Computed values

With r²SCAN, we obtain for Ag$_{5}$Zn in P4/mmm, no. 123 an unscreened Drude plasma energy of 8.60 eV, a plasmonic quality factor −ε$_{1}$/ε$_{2}$ at 633 nm of 6.7, a fraction of incident sunlight absorbed by an opaque specimen of 10 %, a visible light transmission (VLT) through a 10 nm film of 50 %, a width of the energy range where the principal components of Re ε differ in sign of 0.00 eV and a mean ε2 over 800–2500 nm (interband only, no Drude term) of 18.
Calculations on LiGaGe in P6$_{3}$mc, no. 186 with r²SCAN yield a formation enthalpy of -0.32 eV/atom.
With r²SCAN, we obtain for SrFe2Si2 in Fddd a g(E$_{F}$) of 0.45 per eV per atom.
Calculations on zirconium pyroarsenate (ZrAs$_{2}$O$_{7}$) in P2$_{1}$/c, no. 14 with r²SCAN yield a m$_{e}$* of 1.00 m0.